In the lab, unstrained MgKF3 (perovskite, Pm-3m) shows a density of 3.15 g/cm³. cubic perovskite MgKF$_3$ (under biaxial strain of +2.4% in the (001) plane) was studied in PBE, where its ρ equals 2.920 g/cm^3, its ⟨d$_{NN}$⟩ equals 2.201 angstrom, its smallest first-neighbour distance of magnesium equals 1.994 angstrom, its maximum distance from Mg to its first-shell neighbors equals 2.072 angstrom and its strain perpendicular to the (001) plane equals -1.415 %. Within PBE, CuScO2 (P4/mmm) is found to have a ρ of 5.465 g/cm^3, a ⟨d$_{NN}$⟩ of 2.051 angstrom, a lattice constant a of 3.868 angstrom, a c-axis length of 2.854 angstrom and an average distance from the Sc site to its 4 nearest neighbors of 2.403 angstrom.